Simulation summary

1. gaseous AsH2Br, name: bromoarsine: binary-encounter-Bethe (BEB) theory on Hartree-Fock orbitals with an ωB97M-V threshold (remark: this method missed its lab check) maximum total EI cross section 8.80 Å²
2. amorphous In-Ga oxide (In:Ga = 1:2), O atom (bonded to 2 In and 1 Ga at 1.84 to 2.17 Å), defect-free, quenched sample 5: r2SCAN with semicore states (remark: such values missed their lab check; a learned potential made the glass) ¹⁷O quadrupolar coupling constant C_Q 5.06 MHz
3. the gas-phase dissociation Mn(CF3)(CO)5⁻ (in loosely held pieces) → Mn(CO)5 + CF3⁻: ωB97M-V//ωB97X-D3(BJ) (remark: not checked against measurements) energy of dissociation at 0 K 1.84 eV
4. interstitial-type H defect near the interface of an orthorhombic HfO$_2$(100) layer on non-crystalline SiO$_2$, 4.0 Å into the orthorhombic HfO2 from interface 2, bonded to 1 O at charge +1, bonded to 3 Hf at charge -2, Fermi level at the VBM of orthorhombic HfO2, against H2 molecules: HISS (remark: one site in one model; not checked against measurements) E$_{form}$(q = +1) -3.35 eV, E$_{form}$(q = -1) 5.52 eV
5. isolated slab with 6 metal-atom layers built from bulk ferroelectric Pca21 ZrO$_2$ in the (111) orientation, polar c axis, 1×2 supercell, 2 OH⁻ adsorbed on the positive surface and as many H⁺ on the negative, 2 La substituting for Zr and 1 O vacancy, all per 92 Å² cell, dopants in the central layers: r2SCAN on r2SCAN+rVV10 geometries (remark: not checked against measurements) solution energy (hexagonal La$_2$O$_3$ consumed, monoclinic ZrO$_2$ formed) 0.588 eV per La
6. SiOCN (amorphous, 11 at% H, model formula Si$_{40}$O$_{40}$N$_{18}$C$_{10}$H$_{14}$), reaction Si-O + H2S → Si-SH + H-O of one molecule with one Si-O bond, initial state with the molecule next to one 1.63 Å bond chosen for a low-lying TS, where the attacked Si has 4 O neighbors and the leaving O has 2 Si, at 156° to that bond: r2SCAN+rVV10 (remark: the glass is a bond-switching model) distance between the attacked Si and the leaving O 1.62 angstrom, Si–S distance (attacked atom to the molecule's S) 4.46 angstrom, S(molecule)–H(transferred) distance 1.34 angstrom, distance between the leaving-group oxygen and the transferring hydrogen 3.17 angstrom
7. m-phase Hf$_{0.25}$Zr$_{0.75}$O$_2$ (P21/c) with a titanium content of 6.25% of all cations, stress-free, Zr$_{23}$Hf$_7$Ti$_2$O$_{64}$ SQS supercell, one configuration: GGA-PBEsol (remark: not checked against measurements) ⟨ε$_∞$⟩ 5.35
8. amorphous In-Ga-Zn-O (In:Ga:Zn = 3:2:1), Ga atom (bonded to 4 O at 1.82 to 1.89 Å), non-defective cell, melt-quench realization 6: LAK on r2SCAN geometries (remark: such values missed their lab check; a learned potential made the glass) C_Q(⁷¹Ga) 13.3 MHz
9. bare Pt(111), ordered monolayer of the sulfonic acid C12H26O3S (R-SO3H → RSO3* + ½ H2, R = dodecyl), 4.28 molecules per nm², 2 per cell: optB88-vdW on rev-vdW-DF2 geometries (remark: this kind of calculation missed its lab check; such changes were mostly too negative; noisy by about 0.05 eV; includes a rearrangement of the surface) WF shift vs. uncoated substrate -2.67 eV
10. intermediate along the aqueous H$_2$SO$_5$ oxidation pathway of the Si–Si bond in the silicon model cluster SiH$_2$F-SiH$_3$, 3 further explicit waters, etchant at 1 mol/L, its parts already together, multistep oxidation; at this point: adduct: B3LYP-D4/C-PCM Si–Si distance to the leaving group 2.363 angstrom, Si-O bond length (entering group) 1.964 angstrom, angle subtended at the central atom by the added group and the leaving group 85 degrees
11. bare HfO$_2$($\bar{1}$11) (monoclinic), reaction AlMe2(OiPr) → AlMe(OiPr)* + Me* (dissociative adsorption), cell area 1.31 nm²: r2SCAN+rVV10 (remark: not checked against measurements) initial-state adsorption energy ΔE$_{ads}$ (negative if energetically favourable) -3.50 eV, reaction energy ΔE$_r$ with respect to the isolated reactants -3.19 eV
12. product-side complex on the gas-phase ligand-exchange pathway from TaF$_5$ + Ga(CH$_3$)$_3$ to Ta(CH$_3$)F$_4$ + Ga(CH$_3$)$_2$F, S = 0: r2SCAN-D4//ωB97X-D3(BJ) (remark: not checked against measurements) enthalpy relative to the separated reactants at 298 K -92.8 kJ/mol
13. amorphous In-Ga-Zn oxide (In:Ga:Zn = 5:1:3), O atom (bonded to 3 In at 2.08 to 2.17 Å), defect-free, quenched sample 6: r2SCAN with semicore states (remark: such values missed their lab check; a learned potential made the glass) ¹⁷O quadrupolar coupling constant C_Q 4.93 MHz
14. hexagonal VN (P$\bar{6}$m2), vacancy-mediated Ge diffusion, on the N sublattice, in a pair with one N vacancy: PBEsol on r2SCAN geometries (remark: not checked against measurements; a structure wasn't relaxed in its final electronic state) impurity–vacancy binding energy (positive if attractive) 0.46 eV
15. Rh (Fm-3m), solute Cu on the (111) surface, unreconstructed, with the B step (close-packed, with a triangular microfacet), on the vicinal (332) surface with terraces 12.3 Å wide, one Cu per 8.0 Å of step, with Cu in place of a top-layer Rh atom at the step's foot: GGA-PBEsol height h above the ideal (unrelaxed) step edge -2.16 angstrom, lateral position relative to the bulk-terminated step edge (lower-terrace side positive) 0.83 angstrom, d$_{min}$(Cu-Rh) 2.60 angstrom
16. amorphous In-Zn oxide (In:Zn = 5:1), Zn atom (bonded to 4 O; 2.71 Å from the defect) at an O vacancy (charge 0; the missing O was bonded to 2 In and 1 Zn; nearest metals Zn at 1.7 Å, In at 2.1 Å, In at 2.5 Å, Zn at 2.7 Å and In at 3.0 Å): LAK on r2SCAN geometries (remark: such values missed their lab check; a learned potential made the glass; it may ionize in a larger cell; the sign means little, as η is near 1) C_Q(⁶⁷Zn) -19.9 MHz
17. perovskite (SrHfO$_3$)_8 containing 2 substitutional Sn at Hf positions, single stress-free SQS cell, P21/m: r2SCAN+rVV10 (remark: not checked against measurements) Sn effective coordination number 6, maximum displacement of tin atoms from their ideal sites 0.00 angstrom, average Hf–ligand bond length 2.074 angstrom, shortest Hf–ligand distance 2.070 angstrom, Hf effective coordination number 6, maximum displacement of hafnium atoms from their ideal sites 0.00 angstrom
18. bare anatase TiO2(101), ordered monolayer of the phosphonic acid C11H26NO3P (R-PO(OH)2 → RPO3H* + H*, R = 11-aminoundecyl, H* on a surface anion), 2.58 molecules per nm², 1 per cell: BEEF-vdW on rev-vdW-DF2 geometries (remark: this kind of calculation missed its lab check; such changes were mostly too negative) coating-induced work function change Δφ from the vacuum level shift under flat-band conditions -1.59 eV
19. B4 ZnO, Mo atom occupying a Zn lattice site, charge +3, spin 1/2, about Cs symmetry, nucleus: O with 1 Mo at 1.86 Å and 3 Zn at 2.10 to 2.20 Å, 1.86 Å from the atom with the most spin, mean of 2 alike: PBEsol on HSE06 geometries isotropic hyperfine parameter a for ¹⁷O -0.56 MHz, axial component of the ¹⁷O hyperfine tensor, (A∥ − A$_{iso}$)/2 -8.83 MHz, C$_Q$(¹⁷O) 2.34 MHz, N↑ − N↓ in the atom's Voronoi cell 0.054 electrons
20. orthorhombic TiSi$_2$ (Cmcm), free-standing 1.82 nm thick (110) film, 32 atomic planes thick, silicon outermost on each side, initially 0.40 Å from the silicon plane beneath, conduction along [001] at 300 K: r²SCAN (remark: not checked against measurements) ballistic conductance per unit width for a Fermi level shift of -0.2 eV 5.71 G₀/nm, ballistic conductance per unit width for a Fermi level shift of -0.1 eV 5.71 G₀/nm, ballistic conductance per unit width for a Fermi level shift of +0.1 eV 6.95 G₀/nm, ballistic conductance per unit width for a Fermi level shift of +0.2 eV 7.50 G₀/nm
21. cleavage of the Si–Si bond in the Si cluster model Si(OH)$_3$-Si(SiH$_3$)$_3$ by HF in water, 1 M etchant, 3 more waters treated explicitly, associative channel: ωB97M-V/SMD//B3LYP-D4 (remark: this method missed its lab check) free energy of the pre-reaction complex with respect to the isolated reactants at 25 °C 17.2 kJ/mol, Gibbs energy of activation Δ‡G for TS1 measured from the isolated reactants (formation of the Si-F bond, 25 °C) 51.5 kJ/mol, Gibbs energy change from the separated reactants to the first intermediate (adduct) at 25 °C 48.1 kJ/mol, free energy of the Si–Si cleavage transition state TS2 at 25 °C relative to the reactants at infinite separation 51.9 kJ/mol, relative free energy of the bond-cleaved second intermediate bearing a new group on its center (25 °C, sum of isolated reactants set to zero) 29.5 kJ/mol, ΔG of the product complex vs. separated reactants (25 °C) -99.9 kJ/mol
22. β-Si3N4(0001) with 6.0 NH2 and 6.0 NH per nm², band of the antisymmetric C-H stretch of CH3 bonded to C (4 modes per cell) at the reacting site before the step N-Hf(NH2)(NEtMe)2* + NH3 → N-Hf(NH2)2(NEtMe)* + HNEtMe (earlier: Hf(NEtMe)4 binds at N-H and loses NEtMe as HNEtMe, then NH3 replaces the grafted group's NEtMe with NH2, releasing HNEtMe), 1.5 nm² cell: GGA-PBEsol (remark: not checked against measurements; rough, from few k-points) sum of the two in-plane components of the infrared intensity per cell 83 km/mol
23. cubic GaAs (F$\bar{4}$3m), Cu on Ga's site at the perfect screw dislocation, Burgers vector 1/2⟨110⟩, line along ⟨110⟩, core structure: glide set, reconstructed with a double period, one defect per 16.0 Å of line: HSE06 on r2SCAN geometries (remark: not checked against measurements) most stable charge state at the dislocation core with the Fermi level at mid-gap 0.00 e, most stable charge state in the bulk with the Fermi level at mid-gap -2 e, 0/-2 charge-state transition energy at the dislocation core, referenced to the bulk valence band edge 0.84 eV, 0/-1 charge-state transition energy in the bulk crystal, away from the dislocation, referenced to the bulk valence band edge 0.12 eV, -1/-2 charge-state transition energy in the bulk crystal, away from the dislocation, referenced to the bulk valence band edge 0.49 eV
24. p(2×2)-O on Ru(0001) at a quarter monolayer in hcp hollows, band of the antisymmetric Ru-C stretch of CH bonded to two C and Ru (mixed with the skeletal bend at CH bonded to two C and Ru; 2 modes per cell) at the reacting site after the step RuCp2 → Ru(C5H5)* + C5H5*, 1.0 nm² surface cell: rev-vdW-DF2 (remark: such values missed their lab check in r2SCAN+rVV10; another conformer than in r2SCAN+rVV10; the product may have lower forms) mean harmonic wavenumber weighted by IR intensity 370 cm⁻¹
25. monoclinic ZrO$_2$ (P2$_1$/c), Nb–Si defect pair (Nb$_\text{Zr}$–Si$_\text{Zr}$), lowest-energy configuration for each charge state: r²SCAN (remark: its two charges lie on unlike sites or axes; not checked against measurements) trap level E$_t$ − E$_v$ (0/+1) 3.47 eV, ∂(ε(+1/0) − E$_{VBM}$)/∂P 34 meV/GPa, pressure derivative of the (+1/0) level depth below the conduction-band minimum -33 meV/GPa
26. cubic MgZn$_7$Se$_8$ (F$\bar{4}$3m), Ge atom occupying a Mg lattice site, chemically ordered alloy: HSE06 (remark: the host's gap may be too narrow) trap level E$_t$ − E$_v$ (+1/+2) 1.25 eV, trap depth E$_c$ − E$_t$ (+1/+2) 1.25 eV, trap level E$_t$ − E$_v$ (0/+1) 1.52 eV, trap depth E$_c$ − E$_t$ (0/+1) 0.98 eV
27. decomposition of adsorbed CC(CF$_3$)O to adsorbed CF$_3$CO and adsorbed atomic carbon on the Ir(100) surface: r2SCAN+rVV10//rev-vdW-DF2 (remark: not checked against measurements) reaction energy relative to isolated adsorbed species, without coadsorbate interactions -1.04 eV
28. amorphous ternary oxide containing gallium and zinc in a mole ratio of 5 to 1, O atom (bonded to 3 Ga and 1 Zn; to 2 Ga and 1 Zn without the defect; 3.58 Å from the defect) at interstitial H (charge -1; as a hydroxyl; nearest metals Ga at 2.5 Å, Zn at 2.5 Å, Ga at 2.6 Å, Ga at 2.7 Å and Ga at 2.9 Å): LAK on r2SCAN geometries (remark: such values missed their lab check; a learned potential made the glass; metals trap two of the electrons) ¹⁷O quadrupolar coupling constant C_Q 2.67 MHz
29. hydroxylated α-cristobalite SiO$_2$(101) (single silanols, 4.9 OH/nm²), band of the Zr-O stretch of OH bonded to Zr (one mode per cell) at the reacting site after the step Zr-O-H* + Hf(NMe2)4 → Zr-O-Hf(NMe2)3* + HNMe2 (earlier: ZrCl4 binds at O-H and loses Cl as HCl, then H2O replaces the grafted group's Cl with OH, releasing HCl (three times)), 1.6 nm² surface cell: rev-vdW-DF2 (remark: the product may have lower forms) bond length averaged over the stretching bonds 2.009 angstrom
30. perovskite BaTiO3 with 2 Y for Ba and 2 Al for Ti in 8 formula units, one quasi-random cell, stress-free: GGA-PBEsol (remark: not checked against measurements) ΔE vs. 0.75 BaTiO$_3$ (perovskite) + 0.25 YAlO$_3$ (perovskite) 304.6 meV per formula unit
31. tetragonal NbAl$_3$ (I4/mmm), D0₂₂, equal biaxial tensile strain within the (001) plane, zero stress along the plane normal: r²SCAN strain energy at 0.8% biaxial strain 2.2 meV atom⁻¹, strain energy at 2% biaxial strain 13.0 meV atom⁻¹, strain energy at 4% biaxial strain 49.1 meV atom⁻¹, strain energy at 6% biaxial strain 104.3 meV atom⁻¹, strain energy at 8% biaxial strain 175.1 meV atom⁻¹, strain energy at 10% biaxial strain 258.1 meV atom⁻¹
32. Ta2N (P-3m1), free-standing 0.44 nm thick (10-10) film, 5 atomic layers, both faces Ta-terminated and cut 0.89 Å above the next Ta layer, 300 K, current along [1-210]: PBEsol + non-self-consistent spin-orbit coupling on rescaled r2SCAN geometries (remark: not checked against measurements) ballistic conductance per unit width for a Fermi level shift of -0.2 eV 8.88 G₀/nm, ballistic conductance per unit width for a Fermi level shift of -0.1 eV 8.38 G₀/nm, ballistic conductance per unit width for a Fermi level shift of +0.1 eV 5.32 G₀/nm, ballistic conductance per unit width for a Fermi level shift of +0.2 eV 4.99 G₀/nm